DFT results

quartz (silicon dioxide) (P3$_2$21), O vacancy, charge -1, spin 1/2, about C1 symmetry, nucleus: O with 2 Si at 1.60 to 1.70 Å, 3.8 Å from the atom with the most spin | HSE06 (remark: a lower, rearranged state exists) | ¹⁷O principal hyperfine coupling constant (smallest in magnitude): -51.7 MHz | intermediate-magnitude principal value of the ¹⁷O hyperfine tensor: -53.3 MHz | ¹⁷O HFC principal value A$_{ii}$ (greatest in magnitude): -89.1 MHz | core contribution to the ¹⁷O Fermi contact term: 8.67 MHz
monoclinic hafnium dioxide (P2$_1$/c), Mo on the Hf site, charge -3, spin 1/2, about C1 symmetry, nucleus: O with 3 Hf at 2.09 to 2.19 Å and 1 Mo at 2.17 Å, 2.17 Å from the atom with the most spin | HSE06 (remark: this charge is never the stable one) | ¹⁷O principal hyperfine coupling constant (smallest in magnitude): -3.89 MHz | intermediate-magnitude principal value of the ¹⁷O hyperfine tensor: 4.11 MHz | ¹⁷O HFC principal value A$_{ii}$ (greatest in magnitude): 8.04 MHz | core contribution to the ¹⁷O Fermi contact term: 1.29 MHz